| formula | space group | system | theory | remark | result | expt. |
|---|---|---|---|---|---|---|
| cubic AuLi2Sb | F-43m | - | HSE06 hybrid DFT | - | density 7.89 g/cm³; energy above competing phases -29 meV/atom | - |
| Mg6Cu16Si7-type Ni16Mn6Ge7 | - | - | r2SCAN meta-GGA | - | largest atomic moment 4.03 μB; magnetisation 0.00 T; size of the spin polarisation at Fermi level 0.0 %; lead of parallel spins over the best other order -18 meV per magnetic atom | - |
| SrFe2O2S2 | P-3m1 | - | r2SCAN meta-GGA | - | volume 19.1 Å³/atom | - |
| YbMg2As2 | P-3m1 | - | r2SCAN meta-GGA | - | bulk modulus 57 GPa | - |
| rhombohedral C4N3Cl7 | R3m | - | r2SCAN+D4 | - | formation energy -0.11 eV/atom | - |
| LiTlF4 | I41/a | - | r2SCAN+U | - | net magnetic moment 0.00 μB/atom | - |
| hexagonal IrWB4 | P-6m2 | - | r2SCAN meta-GGA | - | calculated band gap 0.00 eV | - |
| Li2Sr2BN3 | R-3m | - | r2SCAN+rVV10 | - | volume 14.2 Å³/atom | - |
| orthorhombic SnNiLiO4 | Imma | - | r2SCAN+U | - | density 5.36 g/cm³; energy above competing phases 40 meV/atom | - |
| rhombohedral Fe2MnCoO6 | R3 | - | r2SCAN meta-GGA | - | density 5.51 g/cm³; cohesive energy 5.10 eV/atom; states at Fermi level 0.287 per eV per atom | - |
| NiAs-type TiS | - | - | r2SCAN meta-GGA | - | density 4.48 g/cm³; cohesive energy 5.40 eV/atom; states at Fermi level 0.706 per eV per atom | density = 4.46 g/cm³ (hexagonal, theoretical density) |
| tetragonal CoPbCl4 | I-42d | - | r2SCAN+U+rVV10 | - | density 4.15 g/cm³; energy above competing phases 67 meV/atom | - |
| tetragonal MnPbK4Te4 | I-4 | - | GGA-PBE | - | net magnetic moment 0.00 μB/atom | - |
| trigonal KP2N3F2 | P31m | - | r2SCAN meta-GGA | - | bulk modulus 39 GPa | - |
| hexagonal NbTiCSe | P6_3mc | spin polarisation off | GGA-PBE | - | bulk modulus 169 GPa | - |
| CaLu2O4 | Pnma | - | r2SCAN meta-GGA | - | calculated least direct gap 4.04 eV | - |
| MgCoH3 | Pnma | - | r2SCAN meta-GGA | - | largest atomic moment 1.20 μB; magnetisation 0.00 T; lead of parallel spins over the best other order -217 meV per magnetic atom | - |
| monoclinic LiB2F7 | P2_1 | - | GGA-PBE | - | net magnetic moment 0.00 μB/atom | - |
| rhombohedral PdBa8Te5O24 | R3m | - | r2SCAN meta-GGA | - | formation energy -2.07 eV/atom | - |
| tetragonal PtRb3H5 | P4/mbm | - | r2SCAN meta-GGA | - | formation energy -0.43 eV/atom | - |
| tetragonal Hg4MgTbLi | I-4m2 | - | GGA-PBEsol | - | volume 20.7 Å³/atom | - |
| BaGeF4 | Aem2 | - | r2SCAN+rVV10 | - | net magnetic moment 0.00 μB/atom | - |
| CaTmNiGe3 | P6/mmm | - | r2SCAN meta-GGA | 4f moments left out | net magnetic moment 0.00 μB/atom | - |
| CaTiSiO5 | C2/c | - | r2SCAN meta-GGA | - | bulk modulus 136 GPa | bulk modulus = 131.4 GPa (titanite A2/a, isothermal, high-pressure A2/a phase, fit to data above 3.6 GPa, K' fixed at 4, high-pressure X-ray diffraction) |